cubic zinc sulphide (F-43m, no. 216), undissociated 60° dislocation, 1/2⟨110⟩(111) slip system, line along ⟨110⟩, most stable core structure found, dipole array with a core–core distance of 18 Å by r²SCAN (remark: not checked against measurements) => shortest Zn–S bond at the S dislocation core 2.21 Å, d_max(Zn–S) at the S core 2.52 Å, S-S bond length at the S core 2.13 Å
a free-standing (-101) film of 8 cation layers cut from monoclinic (P21/c) HfO2, with 2 H2O taken up on each face per 35 Å² cell by LDA on r2SCAN+rVV10 geometries (remark: not checked against measurements) => excess energy over the bulk monoclinic (P21/c) polymorph and free H2O molecules at 0 K -9.7 meV per cation
O dangling bond (backed by one Si) near the interface of SiO2 on Si(110), 5.8 Å into a-SiO2 from interface 1, E_F = E_VBM(Si), H2 molecule reference by HISS (remark: one site in one model; not checked against measurements) => formation energy in charge state 0, referenced to the H-passivated site 3.24 eV, formation energy in charge state -1, referenced to the H-passivated site 3.10 eV
H-passivated Si(001)-(2×1) with rebonded SB step edges, reaction BCl3(g) + H* → BCl2* + HCl(g) (exchange with a surface group; the two bonds swap partners) at a surface Si atom that is rebonded to a step, 4.73 nm² slab cell by r2SCAN+rVV10 => R(B-Si) in the transition-state geometry, new bond 2.15 Å, R(Cl-H) in the transition-state geometry, new bond 1.60 Å, TS bond length of the Si–H bond that is cleaved 1.87 Å, TS bond length of the B–Cl bond that is cleaved 2.37 Å, lower bound on ν_imag at the transition state 636 cm^-1
tmeda adsorbed on Si-terminated CoSi2(111) precovered with 16.1 Si per nm², 1.12 nm² cell, tmeda: tetramethylethylenediamine by rev-vdW-DF2 (remark: this method missed its lab check on clean surfaces) => adsorption energy, with more negative values meaning stronger binding -1.14 eV, ΔE_ads relative to the clean surface (positive = weaker adsorption) 0.50 eV
alpha-quartz SiO2 (P3221), B on Si's site, net spin 1 μB at charge 0 and 0 μB at charge -1 by HSE (remark: one vibration describes it poorly; such values missed their lab check) => Huang–Rhys factor in charge state 0, starting from the geometry of charge state -1 29, effective vibrational quantum ħΩ at charge 0 along the generalized coordinate Q between charge states 0 and -1 28 meV, Huang–Rhys factor in charge state -1, starting from the geometry of charge state 0 36, effective vibrational quantum ħΩ at charge -1 along the generalized coordinate Q between charge states 0 and -1 67 meV, 0 K emission peak width (FWHM) for capture of a CBM electron by the 0 charge state 0.61 eV
amorphous InGaZnO4 with 6.9 OH per nm², surface Zn atom (bonded to 4 O; 1.9 Å below the adsorbate-free surface's top heavy atom) beside reacted SiCl4 (split into Cl3Si (on O) and Cl (on Ga)), coverage 0.86 per nm² by HSE06 ΔSCF on r2SCAN+rVV10 geometries (remark: its lab check passed, but had no case like this; one small patch, and a learned potential made the glass; the surface is metastable, as it has a lower form; other products may be lower) => Zn 2p3/2 relative binding energy (substrate line set to zero) 0.29 eV
aqueous equilibrium [MoO3(OH)]⁻ + C2H5NO2 ⇌ [MoO3(C2H4NO2)(H2O)]⁻, ligand, in any protonation state: glycinate by ωB97M-V/SMD//B3LYP-D4 with no outer waters (remark: not checked against measurements, and ωB97M-V/SMD's mean absolute error on binding constants is 8.1 log units) => log K at 25 °C -1.5, ΔG° of reaction at 25 °C 8.7 kJ mol⁻¹
gas-phase dissociative electron attachment e⁻ + InCl2(OEt) → InCl(OEt)⁻ + Cl by CCSD(T)//ωB97X-D3(BJ) (remark: not checked against measurements) => thermochemical threshold at 0 K 0.69 eV
wurtzite GaN (P63mc), N on Ga's site, net spin 0 μB at charge 0 and 1 μB at charge -1, in a metastable form at charge 0 by r2SCAN + one-dimensional multiphonon theory with HSE06 coupling (remark: such values missed their lab check badly, and real capture can be far faster) => direct MPE electron capture cross section at 300 K (initial charge 0) 2.9e-15 cm²
monoclinic gallium(III) oxide, (C_O–Cl_O) defect complex, charge-state-specific ground-state geometry by r²SCAN (remark: not checked against measurements) => V_rel (q = +1, E_F = VBM) 15.7 Å^3, relaxation volume in charge state +1 with the Fermi level at the conduction band minimum 22.9 Å^3, linear strain dependence of the formation energy under in-plane biaxial tension on (001), defect charge +1, Fermi level pinned at the valence band edge -364 meV/%, ∂E_form/∂ε for [100] uniaxial loading with free lateral relaxation, tensile strain positive, charge +1, Fermi energy at the VBM -108 meV/%
a-Al2O3 (7.2 OH/nm²), reaction O-H* + Ru(C6H6)(chd) → O-Ru(C6H6)(chd·H)* (Ru(C6H6)(chd) = (benzene)(1,3-cyclohexadiene)ruthenium), 10 Pa gas pressure, 1.11 nm² cell by transition-state theory on r2SCAN+rVV10 (remark: this method missed its lab check on sticking probabilities; a lower path may exist; includes a surface proton's move; one patch of a glass that a learned potential made; other bonds change too; the slab has a lower form) => Arrhenius E_a of the reaction from the adsorbed state at 250 °C 0.83 eV, log10 of the prefactor of the reaction from the adsorbed state in s⁻¹ at 250 °C 11.2, log k (base 10, k in s⁻¹) for the surface reaction from the adsorbed state at 250 °C 3.2, log10 of the forward turnover frequency in s⁻¹ at 250 °C, neglecting the reverse reaction -1.9
non-crystalline Si3N4 with areal densities of 4.3 F and 4.3 NH per square nanometre, full inhibitor layer of butanethiol (bound by BuSH → C4H9S* + H*, opening a bond of the surface), surface cell area 1.16 nm², 1.7 molecules nm⁻² by r2SCAN+rVV10 (remark: one patch of a glass that a learned potential made; sensitive to the site; the slab has a lower form; this layer may not form) => ⟨d(S–Si)⟩ for bonds to the surface 2.11 Å, average total Bader charge of the largest chemisorbed fragment of a molecule -0.69 e, change in surface dipole moment per simulation cell from the uninhibited surface (positive when its positive end faces outward) 0.40 e Å
self-localized holes in the peroxide configuration (q = +2) in an amorphous In-Ga-O network with 1 In to every 1 Ga, charge +2, as a peroxide ion, with O bonded to Ga at 1.90 Å, In at 2.42 Å, and O bonded to Ga at 2.05 Å, In at 2.29 Å, In at 2.36 Å by r²SCAN (remark: a learned potential made the glass; the holes would rather be in the valence band) => O–O bond length 1.492 Å, highest harmonic LVM wavenumber of the defect in a rigid host 859 cm^-1, average partial charge of that oxygen from Bader analysis -0.70 e
reaction IrCp(CO)2* → Ir(cyclo[CCHCHCHCH])(CO)2* + H* on Ir(111) by optB88-vdW//rev-vdW-DF2 (remark: the same calculation in rev-vdW-DF2 missed its lab check) => activation energy from the adsorbed reactant 0.80 eV, E_TS − E(gas-phase reactant) -2.65 eV
adlayer of N* on ScSi(010) (Sc/Si termination, c < a < b), simulation cell of 1.16 nm² in the surface plane by optB88-vdW//rev-vdW-DF2 (remark: not checked against measurements; the surface itself rearranges; lies above a mixture of thinner and denser layers in rev-vdW-DF2) => mean energy of formation per adsorbate from N2(g) at 6.9 per nm² -1.26 eV, mean energy of formation per adsorbate from N2(g) at 8.6 per nm² -1.38 eV